Computed values

Task: estimate the r2SCAN on r2SCAN+rVV10 geometries result for a free-standing (100)-cut membrane of rutile-structured TiO2 (P42/mnm) comprising 10 cationic layers (uncovered surfaces) (remark: not checked against measurements; these methods wrongly put other TiO2 phases below rutile).
Answer: relative energy E_rel (bulk P42/mnm rutile = 0) 156.1 meV per cation

Task: estimate the hybrid DFT (HSE06) result for interstitial B in zinc-blende GaAs (space group F-43m).
Answer: minimum B–Ga interatomic distance in charge state +1 1.94 angstrom and minimum B–Ga interatomic distance in charge state -1 1.98 angstrom

Q: What does rev-vdW-DF2//r2SCAN+rVV10 give for the etch step *MoF2 + *F → MoF3(g) (the Mo is an adatom, and takes F from the terrace) on Mo(110) whose terrace holds 0.9 F atoms per nm² (surface unit cell of 1.12 nm²) (remark: not checked against measurements; the open-shell product is less sure)?
A: The energy change of reaction through to fully separated products is 4.72 eV and the negative of the adsorption energy of the gaseous product in its most stable adsorbed form found is 4.28 eV.

Q: What does r2SCAN+rVV10 give for polar orthorhombic (Pca21) ZrO2 with Ta on 6.25% of the cation sites and N on 3.12% of the anion sites (relaxed lattice parameters and positions (zero stress), one Zr30Ta2O62N2 SQS, no configurational averaging)?
A: The effective coordination number of N is 3.5 and the mean bond length around N is 2.107 angstrom.